First-principles data

Within r2SCAN+rVV10 with HSE06 band edges, a BaSiN2 (010)/SiO2 (100) (P43212) stack, coincidence cell 2 is found to have a valence offset (film less substrate) of 4.06 eV and a conduction offset (film less substrate) of 0.602 eV.

the InPSb (Sb content 6.25%)/HgCdS (Hg content 43.75%) heterojunction, pseudomorphic on InP0.9375Sb0.0625(110) was studied in HSE06 + SOC (remark: this method failed a lab check: barrier for electrons), where its electron barrier from the first layer into the second equals -0.512 eV.

Within r2SCAN+rVV10 with HSE06 band edges, a ZnO (10-10)/HfO2 (001) (Pbca) stack is found to have a valence offset (film less substrate) of 1.71 eV and a conduction offset (film less substrate) of -1.78 eV. In the lab, the interface of HfO2 with ZnO shows a conduction band offset of 2.29 eV (HfO2's edge is the higher).

Within r2SCAN+rVV10, Ag(001) on YTaO4(−111) (M′-fergusonite structure) is found to have a spacing of 2.18 Å.

Within r2SCAN+rVV10, HfRu (110)/Hf2S (0001), coincidence cell 4 is found to have a work of separation of 4.16 J/m², a shortest distance across of 2.69 Å and a contact potential of -0.0434 eV.

Ag (111)/cubic LaAlO3 (110) was studied in r2SCAN+rVV10, where its shortest distance across equals 2.24 Å and its interface dipole equals 0.747 eV.

Within r2SCAN+rVV10, Au (100)/CaTe (100), coincidence cell 2 (remark: this method failed a lab check: work of separation) is found to have a work of separation of 1.05 J/m².

Within r2SCAN, without spin-orbit coupling, averaged at 300 K, over all directions, Ruddlesden-Popper Ba2SnO4 (I4/mmm, tetragonal) is found to have a mean hole mass of 2.21 mₑ.

Cu(111) on LiGaO2(010) (β-NaFeO2 structure) was studied in r2SCAN+rVV10, where its spacing equals 1.79 Å.

Within r2SCAN+rVV10 with HSE06 band edges, F-43m GaAs(110) on F-43m SiGe(110) is found to have a valence offset (film less substrate) of -0.273 eV and a conduction offset (film less substrate) of 0.0247 eV.

Within r2SCAN+rVV10 with HSE06 band edges, a c-BN (110)/AlSb (110) stack is found to have a valence offset (film less substrate) of -2.53 eV and a conduction offset (film less substrate) of 1.71 eV.

a PtS2 (0001)/ZnGa2O4 (111) stack was studied in r2SCAN+rVV10 with HSE06 band edges, where its valence offset (film less substrate) equals 0.321 eV and its conduction offset (film less substrate) equals -2.90 eV.

Within r2SCAN+rVV10, CuAu(101) on Al-ended LiAlO2(101) (γ-LiAlO2 structure) is found to have a spacing of 1.79 Å.

Ag (110)/Fe3Al2Si4 (010) was studied in r2SCAN+rVV10, where its work of separation equals 2.48 J/m², its shortest distance across equals 2.52 Å and its contact potential equals 0.126 eV.

Within r2SCAN+rVV10, BiOCl (001)/Ca2ZnN2 (001) is found to have a work of separation of 0.604 J/m², a shortest distance across of 2.94 Å and an interface dipole of 2.30 eV.

a film of amorphous Be0.5Zr0.5O0.91N0.39 on 4H-SiC was studied in r2SCAN with hybrid band edges (remark: a learned potential made the glass), where its hole barrier equals 1.08 eV.

CoGe (100)/BeSiN2 (120) was studied in r2SCAN+rVV10 (remark: this method failed a lab check: work of separation), where its work of separation equals 2.23 J/m².

a hexagonal MoTe2 (0001)/WS2 (0001) stack, coincidence cell 2 was studied in r2SCAN+rVV10 with HSE06 band edges, where its valence offset (film less substrate) equals 0.212 eV and its conduction offset (film less substrate) equals -0.0834 eV.

Fm-3m TiN(100) on R-3m KSmS2(0001), fit 2 was studied in r2SCAN+rVV10 (remark: this method failed a lab check: work of separation), where its work of separation equals 0.236 J/m².

Within r2SCAN+rVV10 with HSE06 band edges, P-4m2 AlInAs2(100) [zincblende (110)] on P3121 B2O3(01-11) is found to have a valence offset (film less substrate) of 3.85 eV and a conduction offset (film less substrate) of -3.27 eV.

Within r2SCAN+rVV10, Amm2 KNbO3(010) on Fm-3m Mg2Ge(111) is found to have a work of separation of 1.03 J/m², a shortest distance across of 1.92 Å and an interface dipole of 0.861 eV.

Within r2SCAN+rVV10 with HSE06 band edges, δ-NbN (100) on a NbRuSb (100) substrate (remark: this method failed a lab check: a barrier's change between two metals on one substrate) is found to have an electron barrier of 0.236 eV and a hole barrier of 0.757 eV.

Within r2SCAN+rVV10 with HSE06 band edges, a HgI2 (001)/Si (100) stack is found to have a valence offset (film less substrate) of -0.812 eV and a conduction offset (film less substrate) of -0.158 eV.

monolayer InSe contacted by VS2 was studied in r2SCAN+rVV10 with HSE06 band edges (remark: this method failed a lab check: a barrier's change between two contacts, against spectra), where its electron barrier equals 1.35 eV and its hole barrier equals 1.06 eV.

an In2Ge2O7 (010)/Mg4Ta2O9 (0001) stack was studied in r2SCAN+rVV10 with HSE06 band edges, where its valence offset (film less substrate) equals -0.150 eV and its conduction offset (film less substrate) equals -2.16 eV.

Within r2SCAN+rVV10, ZrSi2 (001)/CaP (10-10) is found to have a shortest distance across of 2.40 Å and an interface dipole of 1.93 eV.

Within r2SCAN+rVV10, HoMg (110)/Zr3O (10-11) is found to have a work of separation of 2.43 J/m², a shortest distance across of 2.32 Å and a contact potential of 0.540 eV.

Within r2SCAN+rVV10, ZrSi (010)/NbBO4 (110) (remark: this method failed a lab check: work of separation) is found to have a work of separation of 1.36 J/m².

OsP2 (101)/Si (100) was studied in r2SCAN+rVV10, where its work of separation equals 2.60 J/m², its shortest distance across equals 2.19 Å and its interface dipole equals 0.0486 eV.

NbRuSb (110)/ferroelectric orthorhombic ZrO2 (110) was studied in r2SCAN+rVV10, where its work of separation equals 1.68 J/m², its shortest distance across equals 1.94 Å and its interface dipole equals 1.38 eV.

Zr (10-11)/In4Sn3O12 (01-1) was studied in r2SCAN+rVV10 (remark: this method failed a lab check: work of separation), where its work of separation equals 4.06 J/m².

Within r2SCAN+rVV10, Cmcm YSi(001) on Cmcm HfTe5(010) is found to have a work of separation of 0.853 J/m², a shortest distance across of 2.54 Å and a contact potential of -1.38 eV.